Simulation summary

Crystal, Symmetry, System, Theory, Remark, Result
ordered Hf0.5Zr0.5O2, Pc, "pair made of a gallium-for-hafnium substitution and a tantalum-for-hafnium substitution, chemically ordered alloy, most stable configuration at every charge state", HSE06, the supercell may bias an open shell's anisotropy; not checked against measurements, "defect level E(0/-1) − Ev, hydrostatic strain with ΔV/V₀ = -1.5% 5.006 eV; defect level E(0/-1) − Ev, hydrostatic strain with ΔV/V₀ = +1.5% 4.905 eV; ε(0/-1) − E_VBM at -2% biaxial (001) strain 4.999 eV; (0/-1) charge transition level above the VBM at -1% strain under uniaxial stress along [100] 4.923 eV; (0/-1) charge transition level above the VBM at +1% strain under uniaxial stress along [100] 4.980 eV"
α-cristobalite SiO2(101) slab bearing 4.9 single silanols (≡Si-OH) per square nanometer of surface, -, "band of the torsion of OH bonded to Si (mixed with the bend of OH bonded to Hf; the higher in wavenumber of 2 such; one mode per cell) at the reacting site before the step O-Hf(C5H5)(OH)2* + H2O → O-Hf(OH)3* + CpH (earlier: HfCp(NMe2)3 binds at O-H and loses NMe2 as HNMe2, then H2O replaces the grafted group's NMe2 with OH, releasing HNMe2 (twice)), simulation cell of 1.6 nm²", r2SCAN+rVV10, -, weight of the assigned motion in the band 63 %
β-Ga2O3, C2/m, "pair made of an iron-for-gallium substitution and a lithium-for-gallium substitution, charge -1, spin 2, on the Ga site with 4 O at a mean 1.84 Å and the Ga site with 6 O at a mean 2.00 Å, about C1 symmetry, nucleus: Fe with 6 O at 1.70 to 2.12 Å, part of the defect and with the most spin", r2SCAN on HSE06 geometries, -, N↑ − N↓ in the atom's Voronoi cell 3.349 electrons
reaction of H3O⁺(aq) with the MoO3 model cluster MoO2(OH)-OMoO2OH that hydrolyzes the Mo–O bond, -, "microsolvated by 2 additional H2O, c(etchant) = 1 mol/L, bond hydrolysis", LC-ωPBE-D3(BJ)/SMD//B3LYP-D4, "this method missed its lab check; the change with temperature is unreliable; the metal has fewer neighbors than in many solids, so may react far more easily than its film; the metal may hold too few waters; ωB97M-V's barriers on metals are below measured ones; forms with a further bridge, which can be much lower, were left out", base-10 logarithm of the per-bond Eyring rate in s⁻¹ at 80 °C and an etchant concentration of 1 mol L⁻¹ 3.9; base-10 logarithm of the per-bond Eyring rate in s⁻¹ at 160 °C and an etchant concentration of 1 mol L⁻¹ 3.8
process Br2 + Zn(OH)(SeH)(H2O)2 → ZnBr(OH)(H2O)2 + SeHBr in the aqueous phase, -, "un-ionized molecules at 1 M in pure water, without explicit solvation", PBE0-D3(BJ)/SMD//B3LYP-D4, checked against only a few measurements, free-energy change ΔG from reactants to products at 25 °C -119.5 kJ mol⁻¹
hydrogenated a-SiC containing 42 atom % H (Si40C44H60 supercell), -, "reaction Si-CH3 + CH3OH → Si-OCH3 + CH4 of one molecule with one Si-CH3 bond, single typical site, bond length 1.86 Å, first shell of target Si: 4 C, of leaving C: 3 H and 1 Si, angles to the bond at C: 107°, 113°, 114°", PBE0-D3(BJ) on r2SCAN+rVV10 geometries, the same calculation in r2SCAN+rVV10 missed its lab check on reaction energies; the glass is a bond-switching model, "reaction energy E_rxn (w.r.t. the isolated molecule and bare glass, by-product outgassed, negative if downhill) -1.17 eV"
hydroxylated m-ZrO2(-111) with 4.5 bridging OH/nm², -, "those unreacted O-H bonds that were held in place (3 per cell) around the step O-HfCl3* + H2O → O-HfCl2(OH)* + HCl (earlier: HfCl4 binds at O-H and loses Cl as HCl), simulation cell of 1.3 nm²", finite-field PBEsol, not checked against measurements; each bond is taken as a local mode, total IR intensity of their stretching modes before the reaction step (electric field normal to the surface) 38 km/mol
a-InGaO (In:Ga = 2:1), -, "O atom (bonded to 3 In; 3.01 Å from the defect) at an O vacancy holding one H (charge -1; as H on metal; the missing O was bonded to 1 In and 2 Ga; nearest metals In at 1.7 Å, Ga at 1.9 Å, Ga at 2.4 Å, In at 3.2 Å and Ga at 3.4 Å)", r²SCAN, "such values missed their lab check; a learned potential made the glass; it may ionize in a larger cell; metals trap two of the electrons, and in HSE06 such forms are almost never as stable as charge +1", NQCC C_Q for ¹⁷O 5.75 MHz; asymmetry parameter of the nuclear quadrupole interaction 0.31